Simulation summary

an O vacancy with 2 N in place of 2 O beside it near the interface of orthorhombic HfO2(100) on amorphous SiO2, 0.7 Å into the orthorhombic HfO2 from interface 1
functional: TASK
remark: one site in one model; involves a charge at which two N have bonded as N2 or its anion; the defect moves or rebonds away from this site; includes a wider rearrangement of the stack; its depth differs with its charge; the same calculation in HSE06 missed its lab check
E_t − E_V (+6/+4, o-HfO₂): 1.39 eV